Compound; System; Method; Remark; Result
a-InGaZnO4 (low density, 5.24 g/cc); O atom (bonded to 2 Ga and 1 Zn at 1.84 to 2.04 Å), defect-free, melt-quenched sample 4; r2SCAN with semicore states; "such values missed their lab check; a learned potential made the glass"; ¹⁷O NMR quadrupolar coupling parameter C_Q 6.13 MHz
gas-phase dissociative electron attachment e⁻ + Se(NHMe)2 → Se(NHMe) + NHMe⁻; -; B2GP-PLYP-D3(BJ)//ωB97X-D3(BJ); not checked against measurements; 0 K thermochemical limit for the reaction 1.69 eV